Computed values

formula, system, method, remark, In 1s BE shift (initial state only) vs. mean In BE of the defect-free film [eV], initial-state In 1s core-level binding energy shift relative to the same atom in the defect-free structure [eV]
amorphous In-Ga oxide (In:Ga = 2:1), "In atom (bonded to 5 O; 3.55 Å from the defect) at an O vacancy holding one H (charge +1; as H on metal; the missing O was bonded to 2 In and 1 Ga; nearest metals In at 1.9 Å, Ga at 2.0 Å, In at 2.5 Å, In at 3.4 Å and In at 3.4 Å)", r²SCAN, "not checked against measurements; a learned potential made the glass; without the cell's charged background, about 0.2 eV higher per unit of positive charge; with the core hole its sign may differ", 0.38, 0.04